Calculated properties

We ran r²SCAN on NaGeTaO₅ (space group C2/c, monoclinic) and found that its density of states effective mass for electrons is 0.77 m₀, its N_c at 300 K is 1.7e+19 cm^-3, its energy distance from the lowest conduction band to the next is 0.53 eV, its m_h* is 5.3 m₀, its m_h* (DOS) is 9.3 m₀ and its N_V (300 K) is 7.2e+20 cm^-3.
We ran r²SCAN+U on Mg₂NiSe₂O₆Cl₂ (space group C2/m, monoclinic) and found that its density of states effective mass for electrons is 25 m₀, its N_c at 300 K is 3.2e+21 cm^-3, its energy separation to the next conduction band of the same spin is 0.53 eV, its m_h* is 9.9 m₀, its m_h* (DOS) is 7.6 m₀ and its N_V (300 K) is 5.3e+20 cm^-3.